First-principles data

| formula | case | functional | In-Sb distance (bond to the leaving group) [Å] | In-Br distance (new bond) [Å] | angle between the new bond and the bond to the leaving group [degrees] |
|---|---|---|---|---|---|
| first intermediate species in the splitting of the In–Sb linkage of In(OH)$_2$(H$_2$O)–SbH$_2$ (a molecular cluster model of InSb) by HBr attack in water | 3 further explicit waters, etchant at 1 mol/L, its parts already together, a path on which the metal first binds the new group; at this point: with the bond whole and a new group other than water on the metal | B3LYP-D4/C-PCM | 2.783 | 2.618 | 124 |